DFT (PBEsol) gives GaSc3N4 in P-43m an average volume per atom of 13.5 Å³ per atom.
optB88-vdW predicts that tetragonal WPt in No. 123 (-4.5% [110] uniaxial strain, lateral dimensions fixed) has a computed VBM–CBM gap of 0.00 eV.
PET-OMat-S (machine-learned potential) gives a sheet of MoReS2Se2 (+1.5% biaxial strain in its plane) an E_strain of 4.374 meV/atom and an average in-plane stress σ2D (+ tensile, − compressive) of 1.472 N/m.
DFT (r2SCAN) gives RuCo3Ge2Si2 in Cm an average volume per atom of 13.0 Å³ per atom.
DFT (r2SCAN) predicts that TaNbV2O10 in Pm has a directionally averaged hole effective mass (harmonic mean) of 2.013 m_0.
As measured, unstrained LaCl3 (hexagonal, P63/m) has an electronic permittivity of 3.71 (single crystal, in the basal plane, IR reststrahlen reflection fit) and a refractive index of 1.9. DFT (PBE) gives hexagonal lanthanum trichloride (LaCl3) in No. 176 (in the unit cell of LaBr3) a wavenumber of the lowest-lying optical phonon at the Brillouin zone centre (negative if imaginary) of 44.42 cm^-1, an average ε∞ of 3.382, a n_avg (long-wavelength limit, mean over directions) of 1.839 and an optical birefringence (extraordinary minus ordinary) of 0.138.
PET-OMAD-S (machine-learned potential) gives sphalerite (zinc monosulfide) ((001) biaxial strain, ε = +1.6%) an E_strain of 2.671 meV/atom and a ⟨σ∥⟩ (tension positive) of 1.388 GPa.
PBE+D3(BJ) gives monoclinic Hf3ZrSe3STe4 in No. 8 (+1.6% strain applied along the [010] axis) a longest S bond length in the first coordination shell of 2.558 angstrom and a strain averaged over the two transverse directions of -0.315 %.
RPBE gives tetragonal HfMoN2 in No. 123 (in the unit cell of TiMoN2) an electronic density of states near the Fermi level (within about 0.2 eV) of 0.562 states/eV per atom and a Fermi-surface average of vF of 5.443 10⁵ m/s.
DFT (PBE) predicts that a 2D sheet of gallium mononitride (GaN) has an electron effective mass m* of 0.24 m_0.
LDA+SOC gives trigonal ScGe2SbSe5 in No. 156 a directionally averaged hole effective mass (harmonic mean) of 0.233 m_0.
DFT (PBE) gives orthorhombic Pb2SnTiO6 in No. 25 (remark: doubtful) a computed VBM–CBM gap of 1.86 eV.